Calculated properties

transition-state theory on rev-vdW-DF2//r2SCAN+rVV10 run on amorphous SiO2 surface bearing 4.1 OH groups per nm², reaction O-H* + HfCp2Me2 → O-Hf(C5H5)2Me* + CH4 (HfCp2Me2 = bis(cyclopentadienyl)dimethylhafnium) at a full inhibitor layer of (dimethylamino)trimethylsilane (bound by SiMe3(NMe2) + H* → SiC3H9* + C2H7N; 2.8 per nm²), less one molecule per cell,, at a gas pressure of 10 Pa, in a 1.45 nm² simulation cell (remark: not checked against measurements; one patch of a glass that a learned potential made; the slab has a lower form; with estimated vibrations) finished: lg(r_net / s⁻¹) per site, competing pathways excluded, T = 150 °C = -7.3, lg(r_net / s⁻¹) per site, competing pathways excluded, T = 250 °C = -6.4, lg(r_net / s⁻¹) per site, competing pathways excluded, T = 350 °C = -5.7
transition-state theory on HSE06-D3(BJ)//r2SCAN+rVV10 run on amorphous Al2O3 surface bearing 7.2 OH groups per nm², reaction SnCl4 → SnCl3* + Cl*, at a gas pressure of 10 Pa, in a 1.11 nm² simulation cell (remark: r2SCAN+rVV10 missed its lab check on sticking probabilities; one patch of a glass that a learned potential made; other bonds change too; the product can fall back, so it assumes a further step that takes 1 s; the slab has a lower form; with estimated vibrations) finished: lg(r_net / s⁻¹) per site, competing pathways excluded, T = 150 °C = -6.7, lg(r_net / s⁻¹) per site, competing pathways excluded, T = 250 °C = -5.7, lg(r_net / s⁻¹) per site, competing pathways excluded, T = 350 °C = -6.3, lg(r_net / s⁻¹) per site, competing pathways excluded, T = 450 °C = -7.5
transition-state theory on r2SCAN+rVV10 run on a-Si3N4 slab terminated by NH2 (4.3 nm⁻²) and NH (4.3 nm⁻²), reaction Ru(tmm)(CO)3 → Ru(tmm)(CO)2* + CO (Ru(tmm)(CO)3 = tricarbonyl(trimethylenemethane)ruthenium) at a full inhibitor layer of methanesulfonic acid (bound by MeSO3H + NH2* → CH3SO3* + NH3; 3.4 per nm²), less one molecule per cell,, at a gas pressure of 10 Pa, in a 1.16 nm² simulation cell (remark: not checked against measurements; an unconfirmed saddle; its edge-sharing tetrahedra may be unusually reactive; one patch of a glass that a learned potential made; the slab has a lower form; with estimated vibrations) finished: lg(r_net / s⁻¹) per site, competing pathways excluded, T = 150 °C = -16.4, lg(r_net / s⁻¹) per site, competing pathways excluded, T = 250 °C = -13.3, lg(r_net / s⁻¹) per site, competing pathways excluded, T = 350 °C = -11.2
transition-state theory on r2SCAN+rVV10 run on amorphous TiO2 surface bearing 4.1 OH groups per nm², reaction O-H* + HfCp2Cl2 → O-Hf(C5H5)2Cl* + HCl (HfCp2Cl2 = dichlorobis(cyclopentadienyl)hafnium), at a gas pressure of 10 Pa, in a 1.46 nm² simulation cell (remark: this method missed its lab check on sticking probabilities; a lower path may exist; one patch of a glass that a learned potential made; the saddle covers only part of the step) finished: lg(r_net / s⁻¹) per site, competing pathways excluded, T = 150 °C = 4.0, lg(r_net / s⁻¹) per site, competing pathways excluded, T = 250 °C = 3.6, lg(r_net / s⁻¹) per site, competing pathways excluded, T = 350 °C = 2.8, lg(r_net / s⁻¹) per site, competing pathways excluded, T = 450 °C = 2.1
transition-state theory on r2SCAN+rVV10 run on clean TiC(100) surface, reaction SiMe3(NMe2) → C5H14NSi* + H* (by C-H scission; SiMe3(NMe2) = (dimethylamino)trimethylsilane), at a gas pressure of 10 Pa, in a 1.21 nm² simulation cell (remark: this method missed its lab check on sticking probabilities; the product can fall back, so it assumes a further step that takes 1 s; with estimated vibrations) finished: lg(r_net / s⁻¹) per site, competing pathways excluded, T = 150 °C = -14.8, lg(r_net / s⁻¹) per site, competing pathways excluded, T = 250 °C = -15.1, lg(r_net / s⁻¹) per site, competing pathways excluded, T = 350 °C = -15.2, lg(r_net / s⁻¹) per site, competing pathways excluded, T = 450 °C = -15.3
transition-state theory on ωB97M-V//r2SCAN+rVV10 run on hydroxylated monoclinic ZrO2(-111) facet bearing 4.5 bridging OH groups per square nanometer, reaction [C5H13O2Si]* + HfCl4 → Cl* + [C5H13O2Si]HfCl3* at a full inhibitor layer of trimethoxy(propyl)silane (bound by Si(nPr)(OMe)3 + H* → SiC5H13O2* + CH4O; 2.3 per nm²), less one molecule per cell,, at a gas pressure of 10 Pa, in a 1.33 nm² simulation cell (remark: not checked against measurements; other bonds change too; the product can fall back, so it assumes a further step that takes 1 s; with estimated vibrations) finished: lg(r_net / s⁻¹) per site, competing pathways excluded, T = 150 °C = -26.4, lg(r_net / s⁻¹) per site, competing pathways excluded, T = 250 °C = -19.3, lg(r_net / s⁻¹) per site, competing pathways excluded, T = 350 °C = -16.0
transition-state theory on ωB97M-V//r2SCAN+rVV10 run on amorphous HfO2 with 6.7 OH per nm², reaction O-H* + Hf(NMe2)4 → O-Hf(NMe2)3* + HNMe2 (Hf(NMe2)4 = tetrakis(dimethylamido)hafnium) at a full inhibitor layer of methanesulfonic acid (bound by MeSO3H + OH* → CH3SO3* + H2O; 4.2 per nm²), less one molecule per cell,, 1.19 nm² cell, gas at 10 Pa (remark: not checked against measurements; an unconfirmed saddle; one patch of a glass that a learned potential made; the reference layer relaxed to a lower form; the separated products may be too high; with estimated vibrations) finished: lg(r_net / s⁻¹) per site, competing pathways excluded, T = 150 °C = 0.3, lg(r_net / s⁻¹) per site, competing pathways excluded, T = 250 °C = -1.2, lg(r_net / s⁻¹) per site, competing pathways excluded, T = 350 °C = -2.2
transition-state theory on optB88-vdW//r2SCAN+rVV10 run on Ru (0001), bare, reaction Hf(MeCp)2Me(OMe) → C14H19HfO* + H* (by C-H scission; Hf(MeCp)2Me(OMe) = methoxo(methyl)bis(methylcyclopentadienyl)hafnium) at a full inhibitor layer of acetic acid (bound by AcOH → C2H3O2* + ½ H2; 7.6 per nm²), at a gas pressure of 10 Pa, in a 1.57 nm² simulation cell (remark: not checked against measurements; from a constrained structure, not a true saddle; the final products' energy is unknown; the inhibitors move aside, over an unknown barrier; with estimated vibrations) finished: lg(r_net / s⁻¹) per site, competing pathways excluded, T = 150 °C = -47.1, lg(r_net / s⁻¹) per site, competing pathways excluded, T = 250 °C = -39.0, lg(r_net / s⁻¹) per site, competing pathways excluded, T = 350 °C = -33.4
transition-state theory on rev-vdW-DF2//r2SCAN+rVV10 run on bare Cu(110), reaction BuSH → SH* + C4H9* (BuSH = butanethiol), 1.08 nm² cell, gas at 10 Pa (remark: this method missed its lab check on sticking probabilities; the product can fall back, so it assumes a further step that takes 1 s; with estimated vibrations) finished: lg(r_net / s⁻¹) per site, competing pathways excluded, T = 150 °C = -0.3, lg(r_net / s⁻¹) per site, competing pathways excluded, T = 250 °C = -0.3, lg(r_net / s⁻¹) per site, competing pathways excluded, T = 350 °C = -1.1, lg(r_net / s⁻¹) per site, competing pathways excluded, T = 450 °C = -2.7
transition-state theory on rev-vdW-DF2//r2SCAN+rVV10 run on amorphous WO3 with 4.1 OH per nm² (a model of tungsten's native oxide), reaction O-H* + Ru(acac)2(CO)2 → O-Ru(acac)(CO)2* + Hacac (Ru(acac)2(CO)2 = bis(acetylacetonato)dicarbonylruthenium), 1.46 nm² cell, gas at 10 Pa (remark: this method missed its lab check on sticking probabilities; a higher saddle may lie on the way; one patch of a glass that a learned potential made; the saddle covers only part of the step) finished: lg(r_net / s⁻¹) per site, competing pathways excluded, T = 150 °C = -2.7, lg(r_net / s⁻¹) per site, competing pathways excluded, T = 250 °C = -2.8, lg(r_net / s⁻¹) per site, competing pathways excluded, T = 350 °C = -2.8, lg(r_net / s⁻¹) per site, competing pathways excluded, T = 450 °C = -2.8
transition-state theory on optB88-vdW//r2SCAN+rVV10 run on Mo (110), bare, reaction MoCl5 → MoCl5* (between the inhibitors) at a full inhibitor layer of butylamine (bound by BuNH2 → C4H10N* + ½ H2; 5.9 per nm²), at a gas pressure of 10 Pa, in a 1.54 nm² simulation cell (remark: not checked against measurements; each molecule is taken to wait as the bound ion; from a constrained structure, not a true saddle; the adsorbed precursor is ionized, so this holds only at about one per cell; the inhibitors move aside, over an unknown barrier; the top may be a constrained point on the way into the layer; with estimated vibrations) finished: lg(r_net / s⁻¹) per site, competing pathways excluded, T = 250 °C = -12.0, lg(r_net / s⁻¹) per site, competing pathways excluded, T = 400 °C = -8.8, lg(r_net / s⁻¹) per site, competing pathways excluded, T = 550 °C = -7.3
transition-state theory on optB88-vdW//r2SCAN+rVV10 run on clean TiN(100) surface, reaction [C4H9S]* + HfCl4 → Cl* + [C4H9S]HfCl3 at a full inhibitor layer of butanethiol (bound by BuSH → C4H9S* + ½ H2; 5.6 per nm²), less one molecule per cell,, at a gas pressure of 10 Pa, in a 1.78 nm² simulation cell (remark: not checked against measurements; from a constrained structure, not a true saddle; in the adsorbed product the ligand only bridges to the surface; other bonds change too; the constraint may raise the top; the products lie above the transition state; the reference layer relaxed to a lower form; the separated products may be too high; with estimated vibrations) finished: lg(r_net / s⁻¹) per site, competing pathways excluded, T = 150 °C = -8.6, lg(r_net / s⁻¹) per site, competing pathways excluded, T = 250 °C = -7.1, lg(r_net / s⁻¹) per site, competing pathways excluded, T = 350 °C = -6.1